DFT results

Y<sub>2</sub>In in contact with c-BN(110)
functional: r2SCAN
interfacial energy: 1.88 J m-2

Rh<sub>3</sub>Ti/ZrO<sub>2</sub> interface
functional: r2SCAN with HSE06 band edges
remark: a learned potential made the glass; doubtful
p-type Schottky barrier height: 3.389 eV

cubic ScAl<sub>3</sub>(111)/cubic K<sub>2</sub>SiF<sub>6</sub>(111) interface
functional: r2SCAN+rVV10
remark: this method failed a lab check: work of separation
ideal work of separation: 0.25 J m-2

orthorhombic In<sub>4</sub>Se<sub>3</sub>(100) contacted by CsCl-type TmTl(100)
functional: r2SCAN+rVV10 with HSE06 band edges
remark: this method failed a lab check: a barrier's change between two metals on one substrate; 4f levels left out
n-type Schottky barrier height: 0.03 eV
p-type Schottky barrier height: 0.60 eV

orthorhombic AgCuS(010)/cubic Si(110) heterojunction
functional: r2SCAN+rVV10 with HSE06 band edges
valence band step from the substrate to the film: -0.29 eV
conduction band step from the substrate to the film: -0.27 eV

Zr<sub>3</sub>In in contact with GaAs(110)
functional: r2SCAN with HSE06 band edges
remark: this method failed its lab check
n-type Schottky barrier height: 0.56 eV
p-type Schottky barrier height: 0.66 eV

YPO<sub>4</sub>(100) covered by Sb(0001)
functional: r2SCAN+rVV10
remark: this method failed a lab check: a work of adhesion's change between two substrates
ideal work of separation: 0.32 J m-2
work of adhesion (limited to the metal's work of cohesion): 0.32 J m-2
θ<sub>c</sub>: 86 °

NiSi in contact with Si(110), with Li segregated at the interface
functional: r2SCAN with HSE06 band edges
remark: this method failed its lab check
n-type Schottky barrier height: 0.39 eV
p-type Schottky barrier height: 0.73 eV

Ta<sub>3</sub>N<sub>5</sub>(110) covered by Ag(001)
functional: r2SCAN+rVV10 with HSE06 band edges
n-type Schottky barrier height: 0.32 eV

cubic ZrRh<sub>3</sub>(100)/orthorhombic PdS<sub>2</sub>(001) interface
functional: r2SCAN+rVV10
closest atomic contact across the interface: 2.31 Å
interface dipole barrier: -0.11 eV

CuSe<sub>2</sub> in contact with BAs(001)
functional: r2SCAN
interfacial energy: 0.50 J m-2

Pnma YCuS2(001) on P21/m PbTi3O7(101)
functional: r2SCAN+rVV10 with HSE06 band edges
valence band step from the substrate to the film: 1.94 eV
conduction band step from the substrate to the film: 1.30 eV